amorphous InGaZnO4 of low density (5.24 g/cm³), Zn atom (neighbours O at 1.89, 1.90, 1.98 and 2.25 Å; nearest metal Ga at 2.70 Å; 4.62 Å from the defect) at an O vacancy (charge +1; the missing O was bonded to 1 In, 1 Ga and 1 Zn; nearest metals Ga at 1.5 Å, Zn at 2.0 Å, In at 2.4 Å, Zn at 3.0 Å and In at 3.6 Å); LAK on r2SCAN geometries (remark: not checked against measurements; a learned potential made the glass; the isotropic part lacks core polarization; this form is never the stable one in HSE06); a_iso(⁶⁷Zn): 22.3 MHz; smallest-magnitude ⁶⁷Zn A-tensor principal component: 21.0 MHz; intermediate-magnitude principal component of the zinc-67 hyperfine interaction: 21.6 MHz; principal ⁶⁷Zn HFCC (largest in magnitude): 24.2 MHz
amorphous SiO2 with a surface OH concentration of 4.1 per nm², reaction O-Si(nPr)Cl2* + H2O → O-Si(nPr)Cl(OH)* + HCl (co-reactant's ligand exchange; following O-H* + Si(nPr)Cl3 → O-Si(nPr)Cl2* + HCl; the grafted Si is bonded to one O of the surface), periodic surface cell, 1.45 nm²; rev-vdW-DF2//r2SCAN+rVV10 (remark: r2SCAN+rVV10 missed its lab check on barriers; a lower path may exist; one patch of a glass that a learned potential made); activation barrier relative to the adsorbed state: 0.79 eV; energy of the transition state above the separated reactants: 0.29 eV; reverse barrier from the adsorbed products: 0.67 eV
HfO2(-111) (monoclinic, hydroxylated, terminal OH 2.3/nm², bridging OH 2.3/nm²), band of the O-H stretch of weakly hydrogen-bonded OH bonded to Hf (the higher in wavenumber of 2 such; one mode per cell) at the reacting site after the step O-H* + HfI4 → O-HfI3* + HI, supercell cross-section 1.3 nm²; r2SCAN+rVV10 (remark: the product may have lower forms); mean length of the bonds involved in the stretch: 0.964 Å; Cartesian force constant of the bonded pair projected onto the bond axis: 48.1 eV/Å²; hydrogen-bonding distance r(H···I): 2.76 Å
HCl attack on a Si(OH)3-OSiH3 cluster representing SiO2 with Si–O bond rupture in aqueous medium, 3 extra explicit H2O, [preassociated etchant] = 1 M, associative mechanism; DLPNO-CCSD(T)/CBS//B3LYP-D4 plus ωB97M-V/SMD solvation (remark: this method missed its lab check; a structure keeps a stray imaginary mode); Gibbs energy of the addition intermediate at 25 °C measured from the isolated reactants: 79.9 kJ mol⁻¹
polar orthorhombic (Pca21) Hf0.5Zr0.5O2 with In on 12.5% of the cation sites and Nb on 12.5% of the cation sites, stress-free, one quasi-random Hf12Zr12In4Nb4O64 cell, uniform polarization reversal with the polar and spacer layers swapping roles; DFT (r2SCAN) (remark: not checked against measurements); energy of the switched state relative to the initial state, with the dopant sites unchanged: 0.0 meV per formula unit; c-axis spontaneous polarization, half the polarization change on switching: 50.5 μC cm⁻²
wurtzite ZnO (P63mc), Sb on Zn's site, charge +3, no free-carrier scattering, 1e20 defects/cm³; PBEsol (partly with r2SCAN force constants) + T-matrix and Boltzmann transport (remark: the same calculation in r2SCAN missed its lab check on dopants that give free carriers; the defect's scattering is probably a little low; the change in the bonds probably reaches beyond the atoms calculated; the longest shear waves are probably too slow); mode-averaged phonon-defect scattering rate at ν = 0.5 THz: 0.70 ns⁻¹; mode-averaged phonon-defect scattering rate at ν = 1 THz: 15 ns⁻¹
AlAu2 (Pnma, No. 62), r2SCAN-optimized geometry with lattice parameters b < a < c; HSE06 + Boltzmann transport with a constant mean free path (remark: not checked against measurements); transverse orbital magnetoresistance Δρ/ρ at Bλ = 100 T nm (averaged over three axes): 3.6 %; transverse orbital magnetoresistance Δρ/ρ at Bλ = 1000 T nm (averaged over three axes): 71 %; orbital LMR at B × MFP = 100 T nm (mean of three axes): 1.9 %; orbital LMR at B × MFP = 1000 T nm (mean of three axes): 37 %
C2/m β-Ga2O3 with 1.67% Hf substitution on the Ga sublattice (6.3×10²⁰ dopants/cm³), neutral dopants periodically arranged on sites with 6-fold oxygen coordination, undoped lattice constants from r2SCAN, SOC omitted; TASK on r2SCAN geometries (remark: not checked against measurements); EF − EC (rigid-band approximation, undoped host at the same electron concentration): 0.773 eV; density of states at the Fermi energy for a rigid-band model of the pristine host with equal electron density: 1.4e+21 per eV per cm³
gas-phase reaction InH2(OiPr) → InH3 + Me2CO; CCSD(T)//PBE0-D3(BJ) (remark: not checked against measurements); ΔrH(298 K): 91.1 kJ mol⁻¹
gas-phase reaction MoOF4 + SiCl(OSiH3)3 → Mo(OSi(OSiH3)3)ClF4, second reactant: a molecular model of a chloride; surface modeled: silica; r2SCAN-D4//ωB97X-D3(BJ) (remark: not checked against measurements); reaction enthalpy ΔHr (298 K): -11.2 kJ mol⁻¹
diamond cubic Si (Fd-3m), vacancy of Si next to interstitial Cl, in its lowest form at each charge; DD-r2SCAN (remark: the spin is unsure); lowest eigenvalue of the elastic dipole tensor in charge state 0 (positive for lattice expansion): 5.9 eV; intermediate eigenvalue of the elastic dipole tensor in charge state 0 (positive for lattice expansion): 6.4 eV; largest principal value of the elastic dipole tensor in charge state 0 (positive for lattice expansion): 10.9 eV
OH-terminated amorphous Al2O3 (7.2 OH nm⁻²), reaction O-H* + BuCHCH2 → O-(BuCHCH2·H)* (BuCHCH2 = 1-hexene), simulation cell cross-section 1.11 nm²; ωB97M-V//r2SCAN+rVV10 (remark: r2SCAN+rVV10 missed its lab check on barriers; one patch of a glass that a learned potential made; the slab has a lower form); activation energy from the adsorbed state: 1.83 eV; saddle-point energy relative to the isolated reactants: 1.05 eV
the reactant complex of the gas-phase reaction Hf(CH3O)3Cp + Si(NH2)4 → Hf(CH3O)2(NH2)Cp + Si(NH2)3(OCH3), singlet; second reactant: a molecular model of an amino group; surface modeled: silicon nitride; PW6B95-D3(BJ)//ωB97X-D3(BJ) (remark: not checked against measurements); H(298 K) − ΣH(free reactants, 298 K): -53.8 kJ mol⁻¹
rutile TiO2, (101) film clamped to the lattice of RhO2, space group P21/c, the ideal rutile cell's axes, single domain at 0 K and fixed strain; DFT (PBEsol) (remark: the same calculation in r2SCAN+rVV10 missed its lab check; undoped rutile TiO2 comes out much too soft); ΔD/(ε0 ΔE) normal to the film between E = ±1 MV/cm: 321; change in out-of-plane polarization from 0 to 1 MV/cm: 28.33 μC cm⁻²; stored energy density at an out-of-plane field of 1 MV/cm: 10.72 J/cm³
amorphous In-Ga-Zn oxide (In:Ga:Zn = 2:3:1), In atom (bonded to 6 O; 3.64 Å from the defect) at an O vacancy holding one H (charge -1; as H on metal; the missing O was bonded to 1 In, 2 Ga and 1 Zn; nearest metals Zn at 1.5 Å, Ga at 1.8 Å, Ga at 2.1 Å, Zn at 2.6 Å and In at 3.6 Å); LAK on r2SCAN geometries (remark: such values missed their lab check, which had only other elements; a learned potential made the glass; metals trap two of the electrons, and in HSE06 such forms are almost never as stable as charge +1); C_Q(¹¹⁵In): -162 MHz
4H-SiC(000-1) covered with H, reaction CH3(g) + H* → CH4(g) (abstraction by a radical) at a surface C atom, periodic surface cell, 0.98 nm²; rev-vdW-DF2//r2SCAN+rVV10 (remark: r2SCAN+rVV10 missed its lab check on barriers); activation barrier relative to the adsorbed state: 0.17 eV; energy of the transition state above the separated reactants: 0.05 eV; reverse barrier from the adsorbed products: 0.56 eV; overall kinetic barrier for reaction and desorption (largest cumulative climb between any state and a later one): 0.17 eV
one Rh atom on free-standing monolayer 1H-WS2 with one S vacancy in the upper face; HSE06+rVV10 on r2SCAN+rVV10 geometries (remark: the same calculation in r2SCAN+rVV10 missed its lab check); binding energy at the global-minimum site with respect to the free atom, positive if bound: 4.58 eV; penetration transition-state energy vs. free atom: 1.35 eV; energy at the most stable site relative to an adatom on the pristine sheet: -2.20 eV; transition-state energy for passing through the sheet, relative to an adatom on the pristine sheet: 3.73 eV
Cl on O's site in amorphous In-Zn oxide (In:Zn = 5:1), mean over sites, Fermi level at the conduction band minimum, against ½Cl2 and ½O2; hybrid DFT (HSE06) (remark: a learned potential made the glass; not checked against measurements; the sites that gave a value needn't be typical; some sites trap no further electrons; some of its traps are shallow in r2SCAN, and may ionise in a larger cell); ΔEf (charge -1): 3.83 eV
N vacancy near the heterointerface of Al0.5Ga0.5N grown pseudomorphically on GaN(0001), in Al0.5Ga0.5N, 1.0 Å from interface 1 (GaN (0001), Ga face, against Al0.5Ga0.5N), 1 Al + 3 Ga neighbours; hybrid DFT (HSE06) (remark: one site in one model); total spin magnetization in charge state +2: 1 Bohr magnetons; closest Ga–Ga distance across the vacancy at charge +2: 3.51 Å; largest Hirshfeld-projected spin on any one atom, an Ga atom, charge state +2: 0.15 Bohr magnetons
NbNiP (Pnma, No. 62), r2SCAN-optimized geometry with lattice parameters b < a < c; LAK; mean Fermi velocity vF: 4.17 ×10⁵ m/s
one Sn atom on free-standing pristine monolayer 1H-WSe2; r2SCAN+rVV10 (remark: this method missed its lab check); binding energy at the global-minimum site with respect to the free atom, positive if bound: 0.98 eV; penetration transition-state energy vs. free atom: 3.95 eV; energy at the most stable site relative to bulk Sn: 2.41 eV; energy at the through-sheet saddle point with respect to bulk tin: 7.34 eV
C (Fd-3m), Na on C's site, neutral, 3 unpaired electrons, 1e20 defects/cm³; PBEsol (partly with r2SCAN force constants) + T-matrix and Boltzmann transport (remark: the same calculation in r2SCAN missed its lab check; leaves out scattering by the defect's spin or reorientation; from a small supercell, whose images affect the defect strongly; rough, as a distortion around the defect is nearly unstable); kL (T = 200 K): 695 W/mK; kL (T = 400 K): 481 W/mK; kL (T = 600 K): 415 W/mK
amorphous oxide with a metal composition of In:Ga:Zn = 1:3:6, Zn atom (bonded to 3 O and 1 H; to 4 O without the defect; 1.84 Å from the defect) (the higher in coupling of 2 such) at an O vacancy holding one H (charge +1; as H on metal; the missing O was bonded to 1 Ga and 3 Zn; nearest metals Zn at 1.7 Å, Zn at 1.9 Å, Zn at 2.2 Å, Ga at 2.9 Å and Zn at 2.9 Å); HSE06 on r2SCAN geometries (remark: such values missed their lab check; a learned potential made the glass; the sign means little, as η is near 1); C_Q(⁶⁷Zn): -24.0 MHz
gaseous SiCl2(OiPr), name: dichloro(isopropoxo)silicon; ωB97M-V//ωB97X-D3(BJ) (remark: not checked against measurements); vertical IP: 8.30 eV; IP_ad: 6.94 eV; vertical electron affinity EA_v: 1.41 eV; adiabatic electron affinity EA_ad: 2.70 eV; negative-ion vertical detachment energy: 3.59 eV
P2Rh3 (P-4m2, No. 115), r2SCAN-optimized geometry; r2SCAN with spin–orbit coupling + Boltzmann transport with a constant mean free path (remark: the same calculation in r2SCAN missed its lab check; the lattice has imaginary phonons at 295 K in one or more functionals); Hall carrier density at 295 K from the absolute value of the average Hall coefficient: 8.76 ×10²² cm⁻³; μ_Hall/ℓ (T = 295 K, MFP ℓ in nm): 0.459 cm²/(V s)
slab model of the tetragonal ZrO2 (100) surface (P42/nmc, free-standing, 8 cation layers), indexing cell 3.6 Å × 3.6 Å × 5.2 Å, H2O uptake of 1 per 37 Å² per side; r2SCAN+rVV10 (remark: not checked against measurements; it may have no barrier to the lower form; only metastable); d_1,2 (cation layers numbered from the surface, mean of both surfaces): 1.443 Å; d_2,3 (cation layers numbered from the surface, mean of both surfaces): 2.067 Å; d_3,4 (cation layers numbered from the surface, mean of both surfaces): 1.629 Å; d_4,5 (cation layers numbered from the surface, mean of both surfaces): 1.963 Å
NH3 adsorbed on TiN(111) terminated by a complete F layer on the sites of the next N layer, molecular adsorption, coverage 1.08 nm⁻²; r2SCAN+rVV10 (remark: an idealized termination); minimum nonbonded N(ads)···Ti(surf) distance: 3.50 Å; largest change in N-H bond length on adsorption: 0.001 Å
Si–N bond-breaking step in wet etching of silicon nitride by aqueous OH⁻ (Si(OH)-NH at one corner of a Si4(NH)6 cage cluster, H at the others), plus 3 explicit H2O, etchant conc. 1 M, proceeding associatively; LC-ωPBE-D3(BJ)/SMD//B3LYP-D4 (remark: this method missed its lab check); G(reactant complex) − G(separated reactants) at 25 °C: -7.0 kJ mol⁻¹; activation free energy ΔG‡ from the isolated reactants to TS1 at 25 °C (H transfer with formation of the Si-O bond): 51.3 kJ mol⁻¹; Gibbs energy of the addition intermediate at 25 °C measured from the isolated reactants: 23.0 kJ mol⁻¹; Gibbs free energy of TS2 (Si–N bond cleavage with 2 H transfers) relative to the separated reactants at 25 °C: 33.3 kJ mol⁻¹; relative free energy of the product complex (PC) at 25 °C, with the sum of the isolated reactants set to zero: -96.5 kJ mol⁻¹
gas-phase reaction CH3C(O)OH + cyclo[CH2SiH2CH2SiH2] → CH3SiH2CH2SiH2OC(CH3)O, second reactant: a molecular model of a carbosilane ring of two Si; surface modeled: a low-k organosilicate; ωB97X-D3(BJ); d(H-O) for the reacting bond of reactant 1: 0.97 Å; Mayer bond order of the reacting H-O bond in the first reactant: 0.95; second reactant's reacting Si–C bond length: 1.89 Å; Si–C Mayer bond order in the second reactant (reacting bond): 1.03; reaction-site Si charge in the second reactant from Hirshfeld population analysis: 0.34 e
electron-induced breakup of a free Ca(OH) molecule into atomic calcium, the OH⁺ cation and 2 outgoing electrons; PBE0-D3(BJ)//ωB97X-D3(BJ) (remark: not checked against measurements); minimum energy thermochemically required for the reaction at 0 K: 17.04 eV
interstitial O in a non-crystalline In-Ga-Zn mixed oxide (In:Ga:Zn = 1:3:2 by moles of metal), at a site where it rests at charge 0 as a peroxide ion, with O bonded to Zn at 1.98 Å, Zn at 2.07 Å, and O bonded to Ga at 1.85 Å, Ga at 2.13 Å, Fermi level at the conduction band minimum, against ½O2; HISS (remark: a learned potential made the glass; not checked against measurements, and a related check on crystals missed; one site in one model); ΔEf (charge 0): 0.86 eV
IrO2⁻ formation from gaseous IrO2I by electron-induced ion-pair dissociation with loss of I⁺; B2GP-PLYP-D3(BJ)//ωB97X-D3(BJ) (remark: not checked against measurements; includes a large, rough spin-orbit shift); minimum energy thermochemically required for the reaction at 0 K: 9.59 eV